GGA-PBEsol predicts that Zr₅CN₄ (R-3m) (remark: doubtful: it includes the strain energy of another functional's geometry) has a formation energy from the elements of -1.8 eV per atom.

r²SCAN predicts that K₄Cr₂O₅ (C2/c) has a maximum atom-resolved spin moment of 2.620 μB.

r²SCAN predicts that HfTiSe4 (P-4m2) has a computed lowest direct bandgap of 0.295 eV.

DFT-LDA gives InSn₃ (Fm-3m) (remark: doubtful) an average band velocity magnitude at E_F of 10.88 10⁵ m/s.

DFT-LDA gives Zn2PBr (R3m) a volume per atom of 22 Å³/atom.

RPBE predicts that Ge₂ScGa₃S₈ (C222) has a computed band gap of 0.0 eV.

MACE-MPA-0 (machine-learned potential) gives Al₄GeO₈ (C2/m) a minimum optical phonon frequency ω_min at the Γ point (imaginary modes negative) of 157.1 cm-1.

GGA-PBEsol gives AuInSn₂ (P-3m1) a volume per atom of 26 Å³/atom.